First-principles data

* Sr₃B₂N₄ (Fd-3m): r2SCAN shear modulus 34 GPa, Young's modulus 88 GPa
* Be₁₆Cu₄Pt₃Ge (I-42m): r2SCAN shear modulus 127 GPa, Young's modulus 302 GPa
* Ca5Mn2N6 (Pm): r2SCAN shear modulus 36 GPa, Young's modulus 94 GPa
* Al₁₃MgNaTe₂₀ (P1): r²SCAN+rVV10 shear modulus 16 GPa, Young's modulus 39 GPa
* Ba7Cl2F12 (P-6): r2SCAN shear modulus 25 GPa, Young's modulus 65 GPa
* PtIr₂K₂Ge₃ (Cmcm): r2SCAN shear modulus 25 GPa, Young's modulus 64 GPa
* V₁₂N₁₃ (P-6m2): r2SCAN shear modulus 262 GPa, Young's modulus 629 GPa
* CrCaBa₂O₆ (Fm-3m): r²SCAN+U shear modulus 65 GPa, Young's modulus 165 GPa
* AlNiLu₂ (Fm-3m): r2SCAN shear modulus 44 GPa, Young's modulus 112 GPa
* NaCuO₂ (sodium cuprate(III)) (Cmcm): r²SCAN+U+rVV10 shear modulus 27 GPa, Young's modulus 71 GPa
* Sc3Ti5N8 (R-3m): r2SCAN shear modulus 193 GPa, Young's modulus 466 GPa
* Mo₂₄Se₃₁ (P-1): r2SCAN shear modulus 19 GPa, Young's modulus 48 GPa
* Ga₃Dy₅O₁₂ (Ia-3d): r2SCAN shear modulus 67 GPa, Young's modulus 175 GPa
* CoScC (P4₂/mmc): r2SCAN shear modulus 74 GPa, Young's modulus 191 GPa
* ThLi₈O₆ (R-3): r2SCAN shear modulus 55 GPa, Young's modulus 135 GPa
* CuNi14CoTh16N32 (I4/m): r2SCAN shear modulus 92 GPa, Young's modulus 237 GPa
* Ba₅P₉ (Fdd2): r²SCAN+rVV10 shear modulus 21 GPa, Young's modulus 53 GPa
* MgBe2F6 (C2/c): r2SCAN shear modulus 9 GPa, Young's modulus 21 GPa
* Cu₃SeBr₂ (Imm2): r2SCAN shear modulus 15 GPa, Young's modulus 40 GPa
* Pb₃Pd₅ (C2/c): r2SCAN shear modulus 30 GPa, Young's modulus 82 GPa
* Os₂IrO₆ (Pnnm): r2SCAN shear modulus 109 GPa, Young's modulus 290 GPa
* K2BeSnSe4 (I-42m): r²SCAN+rVV10 shear modulus 19 GPa, Young's modulus 46 GPa
* Zn₇HgMg₂₄O₃₂ (P4/mmm): r2SCAN shear modulus 111 GPa, Young's modulus 273 GPa
* V₃AlO₉ (C2/c): r2SCAN shear modulus 35 GPa, Young's modulus 85 GPa
* SnBeP₂ (Pna2₁): r²SCAN+rVV10 shear modulus 55 GPa, Young's modulus 134 GPa
* Nb₉Ba₄HO₁₆ (P4/nmm): r2SCAN shear modulus 100 GPa, Young's modulus 254 GPa
* SnInScHgS₆ (P2/c): r²SCAN+rVV10 shear modulus 22 GPa, Young's modulus 57 GPa
* Li2Sb(AsF6)F6 (R-3): r²SCAN+rVV10 shear modulus 24 GPa, Young's modulus 56 GPa
* 2H-AuAlO2 (P63/mmc): r2SCAN shear modulus 78 GPa, Young's modulus 205 GPa
* BaO3 (Aea2): r2SCAN shear modulus 18 GPa, Young's modulus 49 GPa
* Al₄RhRa (Pmma): r2SCAN shear modulus 37 GPa, Young's modulus 91 GPa
* In₄Se₃S (P6₃mc): r²SCAN+rVV10 shear modulus 16 GPa, Young's modulus 40 GPa